{"formula": "COOH(a) → CO2(a) + H(a) on HfN(100)-Hf/N", "xc": "harmonic transition-state theory on RPBE//rev-vdW-DF2", "200 °C forward rate constant, log10(k/s⁻¹)": 0.9, "300 °C forward rate constant, log10(k/s⁻¹)": 3.0, "400 °C forward rate constant, log10(k/s⁻¹)": 4.4, "log10 of the site-normalized backward rate constant in s⁻¹ at unit coverages, 300 °C": -3.4}
{"formula": "the reaction Ta((CH3)3CN)(N(CH3)2)3(NH3)* → Ta((CH3)3CN)(HN(CH3)2)(N(CH3)2)2(NH2)* on N-terminated ε-TaN(10-11)", "xc": "harmonic transition-state theory on rev-vdW-DF2", "remark": "this method missed its lab check on barriers; a pose with a barely broken bond is lower; further bonds break past the saddle", "200 °C forward rate constant, log10(k/s⁻¹)": 4.8, "300 °C forward rate constant, log10(k/s⁻¹)": 6.4, "400 °C forward rate constant, log10(k/s⁻¹)": 7.6}
{"formula": "the reaction Al(C2H5)3* → Al(C2H5)2* + C2H5* on Al-terminated RuAl(100) precovered with 2.5 (EtCp) per nm²", "case": "1.61 nm² cell", "xc": "harmonic transition-state theory on RPBE//rev-vdW-DF2", "remark": "the barrier may be far too high, as the path may not begin at the reactant's lowest pose; the layer rearranges into a higher form than its reference, and a lower one may exist; the search may have missed a lower arrangement of the layer; no saddle, and the path may rise further; may be too fast, as any rise to the separated fragments isn't counted; the reactant is unbound in this method, so this means little", "200 °C forward rate constant, log10(k/s⁻¹)": -5.0, "300 °C forward rate constant, log10(k/s⁻¹)": -2.2, "400 °C forward rate constant, log10(k/s⁻¹)": -0.3}
{"formula": "reaction Ir(cod)(Cp)* → Ir(Cp)* + cod* on Ir(100)", "case": "cod: 1,5-cyclooctadiene", "xc": "harmonic transition-state theory on optB88-vdW//rev-vdW-DF2", "remark": "the same calculation in rev-vdW-DF2 missed its lab check on barriers; only an estimate, as no saddle converged", "200 °C forward rate constant, log10(k/s⁻¹)": -17.8, "300 °C forward rate constant, log10(k/s⁻¹)": -12.5, "400 °C forward rate constant, log10(k/s⁻¹)": -8.7, "log10 of the site-normalized backward rate constant in s⁻¹ at unit coverages, 300 °C": -41.6, "log10 of the reaction probability per gas-surface collision at 300 °C": -15.1}
{"formula": "(CH3)3CNH2* dissociation to (CH3)3CNH* + H* on C6H6/Mo(110) with 1.7 C6H6 species/nm²", "case": "in-plane cell area 1.75 nm²", "xc": "harmonic transition-state theory on rev-vdW-DF2", "remark": "this method missed its lab check on clean surfaces' barriers; may be too fast, as any rise to the separated fragments isn't counted", "200 °C forward rate constant, log10(k/s⁻¹)": 6.9, "300 °C forward rate constant, log10(k/s⁻¹)": 7.9, "400 °C forward rate constant, log10(k/s⁻¹)": 8.6}
{"formula": "acetylacetonate loss Rh(acac)(CO)2* → Rh(CO)2* + acac* over Rh(211) carrying a preadsorbed Al layer of 5.6 per nm²", "case": "1.78 nm² cell, acac: acetylacetonate", "xc": "harmonic transition-state theory on optB88-vdW//rev-vdW-DF2", "remark": "the same calculation in rev-vdW-DF2 missed its lab check on clean surfaces' barriers; it may split as it lands; the barrier may be too high, as the path starts above the reactants' lowest state; may be too fast, as any rise to the separated fragments isn't counted; further bonds break past the saddle", "200 °C forward rate constant, log10(k/s⁻¹)": -3.0, "300 °C forward rate constant, log10(k/s⁻¹)": 0.1, "400 °C forward rate constant, log10(k/s⁻¹)": 2.2}
{"formula": "decomposition of adsorbed BHN(C(CH3)(NCH3))(CH3) to adsorbed N,N'-dimethylacetamidinate and adsorbed BH over Co(0001)", "case": "Me-amd: N,N'-dimethylacetamidinate", "xc": "harmonic transition-state theory on r2SCAN+rVV10//rev-vdW-DF2", "remark": "the same calculation in rev-vdW-DF2 missed its lab check on barriers", "200 °C forward rate constant, log10(k/s⁻¹)": 6.3, "300 °C forward rate constant, log10(k/s⁻¹)": 7.6, "400 °C forward rate constant, log10(k/s⁻¹)": 8.6, "log10 of the site-normalized backward rate constant in s⁻¹ at unit coverages, 300 °C": 9.7}
{"formula": "H2* → 2 H* on Al/Co-terminated CoAl(110) with 3.3 N(CH3)2 per nm² preadsorbed", "case": "in-plane cell area 0.91 nm²", "xc": "harmonic transition-state theory on optB88-vdW//rev-vdW-DF2", "remark": "the same calculation in rev-vdW-DF2 missed its lab check on clean surfaces' barriers; the saddle is mainly another motion than the bond's breaking", "200 °C forward rate constant, log10(k/s⁻¹)": 10.5, "300 °C forward rate constant, log10(k/s⁻¹)": 10.7, "400 °C forward rate constant, log10(k/s⁻¹)": 10.9, "log10 of the site-normalized backward rate constant in s⁻¹ at unit coverages, 300 °C": 1.7, "log10 γ (reaction probability per gas-phase collision with the surface, no blocking by the layer, 300 °C)": -1.2}